Simulation summary

PET-MAD run on Hf4N5 (space group I4/m, #87), temperature: 1600 finished: mean linear thermal expansion from 300 K to 1600 K in dynamics under a universal potential = 8.8 10⁻⁶/K, largest less least expansion among the cell's axes, from 300 K to 1600 K, in dynamics under a universal potential = 4.9 10⁻⁶/K
PET-MAD, by classical dynamics run on PtYP (space group P-6m2, #187), temperature: 1600 finished: mean linear thermal expansion from 300 K to 1600 K in dynamics under a universal potential = 12.3 10⁻⁶/K
PET-MAD run on Zr3InC (space group Pm-3m), temperature: 1600 finished: mean linear thermal expansion from 300 K to 1600 K in dynamics under a universal potential = 7.8 10⁻⁶/K, largest less least expansion among the cell's axes, from 300 K to 1600 K, in dynamics under a universal potential = 0.0 10⁻⁶/K
PET-MAD run on Al4CO4 (space group Cmc21, #36), temperature: 1600 finished: mean linear thermal expansion from 300 K to 1600 K in dynamics under a universal potential = 5.4 10⁻⁶/K, largest less least expansion among the cell's axes, from 300 K to 1600 K, in dynamics under a universal potential = 2.9 10⁻⁶/K
PET-MAD run on NbZrSi (space group I4/mmm, #139), temperature: 1600 finished: mean linear thermal expansion from 300 K to 1600 K in dynamics under a universal potential = 7.1 10⁻⁶/K, largest less least expansion among the cell's axes, from 300 K to 1600 K, in dynamics under a universal potential = 4.3 10⁻⁶/K
PET-MAD run on MoW4 (space group I4/m, #87), temperature: 1600 finished: mean linear thermal expansion from 300 K to 1600 K in dynamics under a universal potential = 6.0 10⁻⁶/K, largest less least expansion among the cell's axes, from 300 K to 1600 K, in dynamics under a universal potential = 0.1 10⁻⁶/K
PET-MAD run on OsTiP (space group P-62m, #189), temperature: 1600 finished: mean linear thermal expansion from 300 K to 1600 K in dynamics under a universal potential = 10.8 10⁻⁶/K